Within DFT-r2SCAN, the (111) surface of K2P3 in Fddd is found to have a surface energy σ of 0.26 J m⁻².
Within DFT-HSE06, seleninyl difluoride (SeOF₂) in P2₁ is found to have a computed minimum vertical gap between the valence and conduction bands of 5.96 eV.
Within the study of doping limits (r²SCAN, against HSE06's band edges), SrCu₂GeS₄ in P3₂21 is found to have an n-type doping limit below the CBM of 1.12 eV, a Fermi-level limit for hole doping, measured upward from the top of the valence band of -0.22 eV and a lower of the n-type and p-type doping limits of -0.22 eV.
A neutral v_O center in Y₃BiO₆ in R3̄ (O-rich conditions) was studied in DFT-r2SCAN, where its defect formation energy equals 4.93 eV.
The (110) surface of chalcopyrite LiInTe2 in I-42d was studied in DFT-r2SCAN, where its surface energy σ equals 0.34 J m⁻².
NdAsO4 in P21/c was studied in DFT-r2SCAN (remark: 4f levels left out), where its computed E_g equals 5.04 eV.
CsNaTe in P4/nmm was studied in HSEsol, where its computed minimum vertical gap between the valence and conduction bands equals 2.93 eV, its computed E_g^SOC equals 2.55 eV, its mass per unit volume equals 4.02 g/cm^3 and its E_compound − E_competing phases equals -47 meV per atom.
Within the study of adsorption in HSE06 (starting from r²SCAN's structures), the (101̄0) Ta₈Rh surface in R3̄ is found to have an energy of hydrogen adsorption with the Heyd–Scuseria–Ernzerhof (HSE06) functional of -1.215 eV.
Within r²SCAN+U, Mg₂MnWO₆ in R3 is found to have a mass per unit volume of 5.86 g/cm^3 and an E_compound − E_competing phases of 17 meV per atom.
Mg₂ZnO₃ in Immm was studied in DFT-HSE06, where its computed minimum vertical gap between the valence and conduction bands equals 5.38 eV, its mass per unit volume equals 4.75 g/cm^3 and its E_compound − E_competing phases equals 40 meV per atom.
Within DFT-r2SCAN, a neutral v_O center in Sr₄Sn₄O₁₁ in P1 is found to have a vacancy-induced change in total magnetic moment of 0.00 μB.
the (311) spinel cadmium aluminum sulfide surface was studied in DFT-r2SCAN, where its surface energy σ equals 0.61 J m⁻².